Calculations on the gas-phase dissociative electron attachment e⁻ + BMe2(NSi2H6) → BMe(NSi2H6) + CH3⁻ with PBE0-D3(BJ)//ωB97X-D3(BJ) (remark: not checked against measurements) yield a thermochemical threshold energy at 0 K of 4.28 eV.